First-principles data

At the r²SCAN level, strontium orthotellurate [R-3] shows a mean Bader charge on strontium atoms of 1.62 e, a mean Bader charge on tellurium atoms of 3.42 e and a mean Bader charge on oxygen atoms of -1.38 e.

At the r²SCAN+rVV10 level, zinc monoantimonide [P-1] shows an average Bader volume of Zn of 18.0 Å^3 and an average Bader volume of Sb of 33.4 Å^3.

According to r²SCAN shifted to the HSE06 gap, K8ZnTl10 [P4/nnc] has a n(0) of 4.24, a clamped-ion dielectric permittivity ε(∞) of 18.0, an index of refraction at 589 nm of 3.75, an optical anisotropy Δn in the long-wavelength limit of 0.085, a double refraction for 589 nm light of 0.289 and a threshold energy for direct absorption of 1 per micrometer of 0.57 eV.

At the r²SCAN level, thorium sesquisulfide [Pnma] shows a plasma frequency of 1.79 eV, an RMS Fermi velocity of 2.62 ×10⁵ m/s, a ρ_0 × λ of 43.6 ×10⁻¹⁶ Ω m², a lowest plasma frequency ω_p of 1.32 eV, a maximum Drude plasma frequency of 2.23 eV and a resistivity–mean free path product along the best axis of 32.1 ×10⁻¹⁶ Ω m².

At the r²SCAN level, cubic Laves phase TmAl2 shows a per-atom electron population of the occupied Tm(5d) states of 2.2, a band center ε_5d − E_F of occupied Tm states of -1.94 eV, a per-atom electron population of the occupied Al(3p) states of 2.3 and a band center ε_3p − E_F of occupied Al states of -3.24 eV.

According to r²SCAN, SrBi2IrO6 [P2_1/c] has a formation energy of -1.52 eV per atom.

At the r²SCAN+rVV10 shifted to the HSE06 gap level, SrGeSe3 [P2_1/c] shows a principal refractive index at 589 nm (axis inclined 3° to c) of 2.67, an index of refraction for b-polarized light (589 nm) of 2.68 and a refractive index nearly perpendicular to (100) at a wavelength of 589 nm of 4.63.

According to r²SCAN+rVV10, Sr3Au2Bi2 [C2/m] has a formation energy of -0.88 eV per atom.

At the r²SCAN level, HfPtCuZn [F-43m] shows an average Bader volume of Hf of 12.7 Å^3, an average Bader volume of Pt of 22.4 Å^3, an average Bader volume of Cu of 14.1 Å^3 and an average Bader volume of Zn of 12.6 Å^3.

At the r²SCAN+rVV10 level, SrMgSn2Se4 [P2/m] shows an electron band mass of 0.27 m₀.

At the r²SCAN level, Ba6Au5Bi [Immm] shows a CIE L* of 72, a CIELAB a* (+ red, − green) of -2, a CIE 1976 b* coordinate of 15 and a CIELAB chroma of 15.

According to r²SCAN, La3Rh7As4 [C2/m] has a shortest Rh–As bond length of 2.48 Å, a shortest La–Rh bond length of 2.97 Å and a shortest La–As bond length of 2.99 Å.